Computed values

compound  symmetry  functional  result
O₇P₂V  No. 4  r2SCAN+U and HSE06  effective e_33 along the optimum direction 0.43 C/m2; longitudinal piezoelectric d constant maximised over direction 3.8 pC/N; maximum shear piezoelectric charge constant 8.8 pC/N; unsigned hydrostatic piezo coefficient d_h 4.4 pC/N; piezoelectric voltage constant g_33 maximized over crystal orientation 49.0 mV m/N; maximum k_t² 1.5 %
CrMgN₄Zn₂  No. 31  r²SCAN  effective e_33 along the optimum direction 0.82 C/m2; longitudinal piezoelectric d constant maximised over direction 5.2 pC/N; maximum shear piezoelectric charge constant 9.4 pC/N; unsigned hydrostatic piezo coefficient d_h 0.2 pC/N; piezoelectric voltage constant g_33 maximized over crystal orientation 33.8 mV m/N; maximum k_t² 1.7 %
Ag6Mo2O7ClF3  P3m1  r²SCAN  effective e_33 along the optimum direction 0.11 C/m2; unsigned hydrostatic piezo coefficient d_h 0.5 pC/N; maximum k_t² 0.2 %; highest transverse thin-film piezoelectric coefficient e_31,f 0.31 C/m2; highest piezoelectric harvester figure of merit 0.86 GPa
InAlP2  I-42d  r²SCAN  effective e_33 along the optimum direction 0.03 C/m2; longitudinal piezoelectric d constant maximised over direction 0.3 pC/N; maximum shear piezoelectric charge constant 0.7 pC/N; unsigned hydrostatic piezo coefficient d_h 0.0 pC/N; piezoelectric voltage constant g_33 maximized over crystal orientation 3.2 mV m/N; maximum k_t² 0.0 %
ordered Ba₀.₅Sr₀.₅As  No. 189  r2SCAN+rVV10 and r2SCAN  effective e_33 along the optimum direction 0.17 C/m2; longitudinal piezoelectric d constant maximised over direction 4.9 pC/N; maximum shear piezoelectric charge constant 9.8 pC/N; unsigned hydrostatic piezo coefficient d_h 0.0 pC/N; piezoelectric voltage constant g_33 maximized over crystal orientation 53.3 mV m/N; maximum k_t² 0.5 %
AlFeS₇Y₃  No. 173  r2SCAN and HSE06  effective e_33 along the optimum direction 0.97 C/m2; longitudinal piezoelectric d constant maximised over direction 11.0 pC/N; maximum shear piezoelectric charge constant 11.2 pC/N; unsigned hydrostatic piezo coefficient d_h 5.5 pC/N; piezoelectric voltage constant g_33 maximized over crystal orientation 73.9 mV m/N; maximum k_t² 5.8 %
chalcopyrite LiGaTe2  I-42d  r2SCAN+rVV10 and r2SCAN  effective e_33 along the optimum direction 0.01 C/m2; longitudinal piezoelectric d constant maximised over direction 0.3 pC/N; maximum shear piezoelectric charge constant 1.6 pC/N; unsigned hydrostatic piezo coefficient d_h 0.0 pC/N; piezoelectric voltage constant g_33 maximized over crystal orientation 3.3 mV m/N; maximum k_t² 0.0 %
Ag5VS4F2  Amm2  r²SCAN  effective e_33 along the optimum direction 0.72 C/m2; unsigned hydrostatic piezo coefficient d_h 5.9 pC/N; maximum k_t² 6.1 %; highest transverse thin-film piezoelectric coefficient e_31,f 1.39 C/m2